Calculated properties

Q: What does HSE06 give for neutral F_{i} in orthorhombic potassium niobate [Amm2, no. 38] (30-atom simulation cell, with respect to the elemental phases)?
A: The defect formation energy is 0.95 eV.

Task: estimate the r2SCAN+rVV10 result for trigonal AgCo(10-10) [P-3m1, no. 164] (9.3 Å thick).
Answer: mean density of states in a window of roughly ±0.2 eV centred on EF 0.653 states/eV per atom, near-EF spin polarization -59.81 % and largest local magnetic moment (spin contribution) 2.104 μB

Task: estimate the PBEsol result for C_{B} in orthorhombic NiFeB [Pnma, no. 62] (on 1 of 8 sublattice sites).
Answer: mean density of states in a window of roughly ±0.4 eV centred on EF 0.642 states/eV per atom, near-EF spin polarization -44.76 %, total magnetization of the cell 18.63 μB and largest local magnetic moment (spin contribution) 2.226 μB

Q: What does r2SCAN give for orthorhombic Ni3CoFe(010) [Cmcm, no. 63] (17.3 Å thick)?
A: The magnetic moment is 1.39 μ_B/atom.